formula; space group; system; method; result
wurtzite aluminium nitride; P63mc; Zr-for-Al substitution, charge 0, spin 1/2, about Cs symmetry, nucleus: Al with 4 N at 1.85 to 1.90 Å, 3.25 Å from the atom with the most spin, mean of 2 alike; PBEsol on HSE06 geometries; "quadrupole coupling eQVzz/h of ²⁷Al 2.30 MHz; net spin on the atom (in its Voronoi cell) 0.012 electrons"
alpha-aluminum(III) oxide; -; Tc-for-Al substitution, charge 0, spin 1, about C1 symmetry, nucleus: Al with 6 O at 1.83 to 1.98 Å, 3.27 Å from the atom with the most spin; DFT-HSE06; "quadrupole coupling eQVzz/h of ²⁷Al 2.40 MHz; field-gradient asymmetry η 0.85; net spin on the atom (in its Voronoi cell) 0.004 electrons; net s spin on the atom (in its PAW sphere) 0.002 electrons; net p spin on the atom (in its PAW sphere) 0.002 electrons; net d spin on the atom (in its PAW sphere) 0.001 electrons"